{"compound": "Ag2CuO", "space_group": "C2/m, monoclinic", "method": "MACE-MPA-0 (machine-learned potential)", "formation energy [eV per atom]": -0.14}
{"compound": "CsMg2Cu2As3", "space_group": "Pmmm", "system": "at 0.5 GPa", "method": "HSE", "density of states within about 0.2 eV of the Fermi level [states/eV per atom]": 0.302}
{"compound": "NiPtCo6", "space_group": "Pmm2, orthorhombic", "method": "DFT-LDA", "net magnetic moment [μB per atom]": 1.34}
{"compound": "TiW3CN3", "space_group": "P3m1", "method": "GGA-PBEsol", "density of states within about 0.2 eV of the Fermi level [states/eV per atom]": 0.432}
{"compound": "Zn2BaRb2S4", "space_group": "C2/m, monoclinic", "method": "GGA-PBEsol", "elastic Debye temperature [K]": 213.0}
{"compound": "C8H8N2Se2", "space_group": "C2/c, monoclinic", "system": "at 3 GPa", "method": "rVV10", "mean electron effective mass [electron masses]": 0.91}
{"compound": "PbSnFe", "space_group": "Ima2, orthorhombic", "system": "spins alternating (110) planes", "method": "r²SCAN+rVV10", "density of states within about 0.4 eV of the Fermi level [states/eV per atom]": 0.671, "largest spin moment on one atom [μB]": 2.856}
{"compound": "HgSb2SeSCl2", "space_group": "Cm, monoclinic", "system": "-2% biaxial strain in the (100) plane", "method": "GGA-PBEsol", "remark": "doubtful: two programs disagree under PBEsol", "calculated band gap [eV]": 0.58}
{"compound": "bismuth telluride", "space_group": "P21/m, monoclinic", "method": "GGA-PBEsol", "onset of strong absorption (10 per μm) [eV]": 1.061, "reflectance at 589 nm [%]": 66.94, "extinction coefficient at 589 nm": 4.876, "refractive index at 193 nm": 1.509, "extinction coefficient at 193 nm": 1.569, "expt.": "Bi2Te3 (phase not stated): refractive index 9.2 (mean over infrared transmission region)"}
{"compound": "rubidium uranate", "space_group": "I4/mmm, tetragonal", "method": "r²SCAN+D3(BJ)", "volume [Å³ per atom]": 18.7}
{"compound": "InAgLi2", "space_group": "F-43m, cubic", "method": "MACE-MPA-0 (machine-learned potential)", "formation energy [eV per atom]": -0.30}
{"compound": "PdCo2CrN", "space_group": "P4/mmm, tetragonal", "method": "PBEsol+SOC", "net magnetic moment [μB per atom]": 0.85}
{"compound": "ZnHgSe2", "space_group": "Cm, monoclinic", "method": "HSE", "volume [Å³ per atom]": 26.2}
{"compound": "TiZr3O8", "space_group": "P-43m, cubic", "system": "at 7.5 GPa", "method": "evGW@r²SCAN", "calculated band gap [eV]": 6.26}
{"compound": "InMo3O9", "space_group": "P6mm, hexagonal", "system": "+1.2% uniaxial strain along [0001]", "method": "r²SCAN", "mean transverse strain [%]": -0.161}
{"compound": "Ba2MgRhO6", "space_group": "Fm-3m", "method": "r²SCAN", "remark": "not the ground state", "formation energy [eV per atom]": -2.24}